Calculated properties

## LuAgSSe (R-3m), +3% biaxial strain in the (11-20) plane
DFT-PBEsol results
V/N: 22.0 Å³/atom

## Sc₆As₂PSe₃ (C2/m), under uniaxial strain of +2.4% in the [100] direction, other dimensions fixed
DFT (r2SCAN) results
mean nearest-neighbour distance: 2.702 angstrom
minimum first-shell distance around P: 2.680 angstrom
longest P–neighbour distance in the first coordination sphere: 2.715 angstrom